PBEsol+SOC run on NdRh2P2(100) surface (space group P4/nmm, tetragonal), 4.1 Å film finished: magnetic moment = 0.68 μB per atom
r2SCAN+D3(BJ) run on Sb4S3Te3 (space group P2/m), sheet, 1 layer finished: ionization energy = 5.04 eV
mBJ run on ordered Hf0.5Ti0.5S2 (space group Imma, orthorhombic) finished: hole mass (harmonic mean over directions) = 0.472 m_e
DFT (PBEsol) run on LiTlZnSe2 (space group C2/m) finished: transverse speed of sound in a polycrystal = 1.532 km/s, elastic Debye temperature = 178.2 K